With scalar-relativistic LDA, we obtain for the N–Ge pair (neutral atoms, isolated) (lowest electronic state found, relative to the separated-atom limit) (remark: not checked against measurements) an interaction energy at a separation of 0.125 Å of 10624.4 eV, an interaction energy at a separation of 0.15 Å of 7646.8 eV, an interaction energy at a separation of 0.2 Å of 4342.3 eV, an interaction energy at a separation of 0.25 Å of 2726.2 eV, an interaction energy at a separation of 0.3 Å of 1845.9 eV and an interaction energy at a separation of 0.35 Å of 1277.1 eV.

With r²SCAN, we obtain for an O atom (bonded to 2 In, 1 Ga and 1 Zn; 2.67 Å from the defect) at an O vacancy holding one H (charge +1; as H on metal; the missing O was bonded to 2 Ga and 1 Zn; nearest metals Zn at 2.0 Å, Ga at 2.5 Å, Ga at 3.3 Å, In at 3.6 Å and In at 3.7 Å) in amorphous InGaZnO4 of low density (4.75 g/cm³) (remark: such values missed their lab check; a learned potential made the glass; includes a lasting rearrangement of the glass) a C_Q (e²qQ/h) of ¹⁷O of -3.14 MHz and a quadrupolar asymmetry parameter η_Q of 0.27.

With r²SCAN, we obtain for 1/6[11-2](111) slip in InP [F-43m] (glide set, ε_∥ = −2% (biaxial, in the slip plane, tension positive)) a length of the slip vector, b of 2.363 angstrom.

Calculations on oxygen interstitial defect in a-In-Zn-O, In/Zn = 1/1 (charge -1, with O bonded to Zn at 2.00 Å, In at 2.16 Å, Zn at 2.20 Å, In at 2.22 Å) with r²SCAN (remark: a learned potential made the glass) yield a Bader charge on that O atom of -1.08 e.